{"formula": "Pb2Si3C2Ge3", "sg": "R3m", "xc": "DFT (r2SCAN)", "calculated density [g/cm³]": 6.138, "average distance from each atom to its closest neighbor [Å]": 2.189, "unit-cell parameter a [Å]": 3.522, "c-axis lattice parameter [Å]": 55.93, "Pb-site bond distance averaged over the first neighbor shell [Å]": 2.871}
{"formula": "NbWV2Ge8", "sg": "Pmmm", "xc": "DFT-PBEsol", "calculated density [g/cm³]": 8.918, "average distance from each atom to its closest neighbor [Å]": 2.658, "unit-cell parameter a [Å]": 3.290, "lattice parameter b [Å]": 6.586, "c-axis lattice parameter [Å]": 8.247, "average distance from the V site to its 10 nearest neighbors [Å]": 2.680}
{"formula": "Li4TiS4", "sg": "I-42m", "xc": "DFT-PBEsol", "calculated density [g/cm³]": 1.865, "average distance from each atom to its closest neighbor [Å]": 2.349, "unit-cell parameter a [Å]": 5.859, "c-axis lattice parameter [Å]": 10.58, "average distance from the Li site to its 4 nearest neighbors [Å]": 2.483}
{"formula": "Pt3Cd3Ga2", "sg": "Pmm2", "xc": "DFT-PBE", "calculated density [g/cm³]": 11.89, "average distance from each atom to its closest neighbor [Å]": 2.625, "unit-cell parameter a [Å]": 4.186, "lattice parameter b [Å]": 7.281, "c-axis lattice parameter [Å]": 4.864, "average distance from the Cd site to its 12 nearest neighbors [Å]": 3.041}
{"formula": "MgMoO3", "sg": "Cmcm", "xc": "DFT-PBEsol", "calculated density [g/cm³]": 5.727, "average distance from each atom to its closest neighbor [Å]": 2.038, "unit-cell parameter a [Å]": 2.730, "lattice parameter b [Å]": 9.793, "c-axis lattice parameter [Å]": 7.299, "average distance from the Mg site to its 8 nearest neighbors [Å]": 2.244}
{"formula": "HfZrS2Se2", "sg": "P1", "case": "P1-ordered, unlike-pair fraction 67%", "xc": "DFT (r2SCAN)", "calculated density [g/cm³]": 4.228, "average distance from each atom to its closest neighbor [Å]": 2.431}
{"formula": "RbYCuN2", "sg": "P-4m2", "xc": "DFT (LDA)", "calculated density [g/cm³]": 4.469, "average distance from each atom to its closest neighbor [Å]": 2.343, "unit-cell parameter a [Å]": 3.997, "c-axis lattice parameter [Å]": 6.186, "average distance from the Y site to its 4 nearest neighbors [Å]": 2.182}
{"formula": "Hg6S4SeTe", "sg": "P3m1", "xc": "DFT-PBEsol", "calculated density [g/cm³]": 7.747, "average distance from each atom to its closest neighbor [Å]": 2.577, "unit-cell parameter a [Å]": 4.258, "c-axis lattice parameter [Å]": 21.00, "average distance from the Hg site to its 4 nearest neighbors [Å]": 2.618}
{"formula": "SnGeSe2", "sg": "Pmn21", "xc": "rVV10", "calculated density [g/cm³]": 5.381, "average distance from each atom to its closest neighbor [Å]": 2.716, "unit-cell parameter a [Å]": 4.085, "lattice parameter b [Å]": 11.52, "c-axis lattice parameter [Å]": 4.580, "average distance from the Se site to its 3 nearest neighbors [Å]": 2.734}
{"formula": "SnPbSi", "sg": "P3m1", "xc": "DFT-PBEsol", "calculated density [g/cm³]": 6.283, "average distance from each atom to its closest neighbor [Å]": 2.687, "unit-cell parameter a [Å]": 4.391, "c-axis lattice parameter [Å]": 11.21, "average distance from the Pb site to its 4 nearest neighbors [Å]": 2.817}
{"formula": "1T-PtSe2", "sg": "P-3m1", "xc": "PBE+D3(BJ)", "calculated density [g/cm³]": 9.881, "average distance from each atom to its closest neighbor [Å]": 2.526, "unit-cell parameter a [Å]": 3.772, "c-axis lattice parameter [Å]": 4.814, "average distance from the Pt site to its 6 nearest neighbors [Å]": 2.526, "observed": "density 9.53 g/cm³, a = 3.732, c = 5.072 Å (CdI2 type)"}
{"formula": "Hg3STe2", "sg": "I-4m2", "xc": "DFT-PBE", "calculated density [g/cm³]": 7.362, "average distance from each atom to its closest neighbor [Å]": 2.761, "unit-cell parameter a [Å]": 4.575, "c-axis lattice parameter [Å]": 19.16, "average distance from the Hg site to its 4 nearest neighbors [Å]": 2.793}
{"formula": "HfCoPdSi2", "sg": "I-4m2", "xc": "DFT-PBEsol", "calculated density [g/cm³]": 9.387, "average distance from each atom to its closest neighbor [Å]": 2.415, "unit-cell parameter a [Å]": 3.767, "c-axis lattice parameter [Å]": 9.974, "average distance from the Pd site to its 8 nearest neighbors [Å]": 2.493}
{"formula": "Mg5Zn3S8", "sg": "R3m", "xc": "DFT-PBEsol", "calculated density [g/cm³]": 3.548, "average distance from each atom to its closest neighbor [Å]": 2.551, "unit-cell parameter a [Å]": 3.624, "c-axis lattice parameter [Å]": 70.89, "average distance from the S site to its 6 nearest neighbors [Å]": 2.561}
{"formula": "Y3Sc2InAs6", "sg": "P3m1", "xc": "DFT (r2SCAN)", "calculated density [g/cm³]": 5.535, "average distance from each atom to its closest neighbor [Å]": 2.821, "unit-cell parameter a [Å]": 4.029, "c-axis lattice parameter [Å]": 19.65, "average distance from the As site to its 6 nearest neighbors [Å]": 2.846}
{"formula": "GeBiSbS4", "sg": "I-4m2", "xc": "DFT (LDA)", "calculated density [g/cm³]": 5.564, "average distance from each atom to its closest neighbor [Å]": 2.685, "unit-cell parameter a [Å]": 5.450, "c-axis lattice parameter [Å]": 10.68, "S-site bond distance averaged over the first neighbor shell [Å]": 2.718}
{"formula": "Ta6VC7", "sg": "Immm", "xc": "DFT (r2SCAN)", "calculated density [g/cm³]": 13.34, "average distance from each atom to its closest neighbor [Å]": 2.199, "unit-cell parameter a [Å]": 3.129, "lattice parameter b [Å]": 4.435, "c-axis lattice parameter [Å]": 21.89, "average distance from the V site to its 6 nearest neighbors [Å]": 2.187}
{"formula": "Al4N3As", "sg": "Amm2", "xc": "DFT-PBE", "calculated density [g/cm³]": 3.514, "average distance from each atom to its closest neighbor [Å]": 1.986, "unit-cell parameter a [Å]": 3.261, "lattice parameter b [Å]": 6.802, "c-axis lattice parameter [Å]": 9.580, "average distance from the N site to its 4 nearest neighbors [Å]": 1.983}
{"formula": "TaTiSiGe", "sg": "Pmm2", "xc": "DFT-PBE", "calculated density [g/cm³]": 8.577, "average distance from each atom to its closest neighbor [Å]": 2.602, "unit-cell parameter a [Å]": 3.611, "lattice parameter b [Å]": 7.575, "c-axis lattice parameter [Å]": 4.665, "average distance from the Ta site to its 12 nearest neighbors [Å]": 2.858}
{"formula": "SiIn", "sg": "I-4m2", "xc": "DFT-PBE", "calculated density [g/cm³]": 5.487, "average distance from each atom to its closest neighbor [Å]": 2.794, "unit-cell parameter a [Å]": 5.385, "c-axis lattice parameter [Å]": 2.983, "average distance from the In site to its 6 nearest neighbors [Å]": 2.857}
{"formula": "rock-salt LiCl", "sg": "Fm-3m", "xc": "DFT-PBEsol", "calculated density [g/cm³]": 2.172, "average distance from each atom to its closest neighbor [Å]": 2.530, "unit-cell parameter a [Å]": 5.061, "average distance from the Li site to its 6 nearest neighbors [Å]": 2.530, "observed": "density 2.068 g/cm³ (rock salt, 295 K, X-ray density), a = 5.143 Å (rock salt, X-ray diffraction)"}
{"formula": "NiFe", "sg": "R-3m", "xc": "DFT-PBEsol", "calculated density [g/cm³]": 9.195, "average distance from each atom to its closest neighbor [Å]": 2.430, "unit-cell parameter a [Å]": 2.439, "c-axis lattice parameter [Å]": 24.09, "average distance from the Ni site to its 12 nearest neighbors [Å]": 2.452, "observed": "NiFe (tetrataenite, P4/mmm): density 8.275 g/cm³ (calculated from cell)"}
{"formula": "Ga2SbBi", "sg": "P4mm", "xc": "PBE+D3(BJ)", "calculated density [g/cm³]": 7.859, "average distance from each atom to its closest neighbor [Å]": 2.874, "unit-cell parameter a [Å]": 4.617, "c-axis lattice parameter [Å]": 4.660, "average distance from the Ga site to its 12 nearest neighbors [Å]": 3.293}
{"formula": "MgAg2SiS4", "sg": "I-42m", "xc": "DFT-PBEsol", "calculated density [g/cm³]": 3.901, "average distance from each atom to its closest neighbor [Å]": 2.272}
{"formula": "KMnSe2", "sg": "C2/c", "xc": "DFT-PBEsol", "calculated density [g/cm³]": 3.949, "average distance from each atom to its closest neighbor [Å]": 2.593, "unit-cell parameter a [Å]": 7.502, "lattice parameter b [Å]": 10.88, "c-axis lattice parameter [Å]": 5.592, "lattice parameter β (conventional cell) [deg]": 111.8}
{"formula": "Ti3GeO8", "sg": "C2", "xc": "DFT-PBEsol", "calculated density [g/cm³]": 2.036, "average distance from each atom to its closest neighbor [Å]": 1.776, "unit-cell parameter a [Å]": 8.249, "lattice parameter b [Å]": 8.250, "c-axis lattice parameter [Å]": 8.249, "lattice parameter β (conventional cell) [deg]": 90.01}
{"formula": "FeCoSn2", "sg": "P21", "xc": "DFT-PBEsol", "calculated density [g/cm³]": 9.528, "average distance from each atom to its closest neighbor [Å]": 2.570, "unit-cell parameter a [Å]": 4.977, "lattice parameter b [Å]": 4.936, "c-axis lattice parameter [Å]": 4.997, "lattice parameter β (conventional cell) [deg]": 90.49}
{"formula": "Ca6SnGeO2", "sg": "P4/mmm", "case": "P4/mmm-ordered, unlike-pair fraction 67%", "xc": "DFT-PBEsol", "calculated density [g/cm³]": 3.645, "average distance from each atom to its closest neighbor [Å]": 2.557}
{"formula": "BaRu2P2", "sg": "I4/mmm", "xc": "DFT-PBEsol", "calculated density [g/cm³]": 6.929, "average distance from each atom to its closest neighbor [Å]": 2.522, "unit-cell parameter a [Å]": 4.015, "c-axis lattice parameter [Å]": 11.94, "average distance from the Ru site to its 4 nearest neighbors [Å]": 2.306}
{"formula": "rutile TaO2", "sg": "P42/mnm", "xc": "DFT (LDA)", "calculated density [g/cm³]": 10.30, "average distance from each atom to its closest neighbor [Å]": 1.997, "unit-cell parameter a [Å]": 4.915, "c-axis lattice parameter [Å]": 2.842, "average distance from the Ta site to its 6 nearest neighbors [Å]": 2.033, "observed": "density 10 g/cm³ (tetragonal, 298 K), a = 4.71, c = 3.06 Å (rutile)"}
{"formula": "Zn2SSe", "sg": "P3m1", "xc": "DFT-PBE", "calculated density [g/cm³]": 4.587, "average distance from each atom to its closest neighbor [Å]": 2.391, "unit-cell parameter a [Å]": 3.948, "c-axis lattice parameter [Å]": 6.485, "average distance from the Zn site to its 4 nearest neighbors [Å]": 2.423}
{"formula": "HgMn3Te4", "sg": "P-3m1", "case": "AFM, alternating (10-10) planes", "xc": "DFT-PBE", "calculated density [g/cm³]": 7.025, "average distance from each atom to its closest neighbor [Å]": 2.820}